First-principles data

Within r2SCAN + SOC, conduction electrons in Hg3BeTe4 (P-43m) (remark: The undoped crystal's own electrons and holes change the coefficient by 10 μV/K or more up to 10¹⁸ per cm³ at 600 K and up to 10¹⁸ at 900 K, and the second set's often at heavier doping and lower temperature too. Those values hang on the gap, and on giving electrons and holes the same relaxation time. r2SCAN usually makes a gap too narrow. HSE06 gives these bands a gap of 0.63 eV) is found to have a Seebeck coefficient at 900 K (doping 1e+18 per cm³) of -151 μV/K and a Seebeck coefficient at 900 K (doping 1e+19 per cm³) of -137 μV/K. Within HSE06 + SOC, electrons in Ca4Bi2O9 (P-3c1) is found to have a Seebeck coefficient at 900 K (doping 1e+18 per cm³) of -554 μV/K, a Seebeck coefficient at 900 K (doping 1e+19 per cm³) of -356 μV/K, a Seebeck coefficient at 900 K (doping 1e+20 per cm³) of -170 μV/K and a Seebeck coefficient at 900 K (doping 1e+21 per cm³) of -35 μV/K.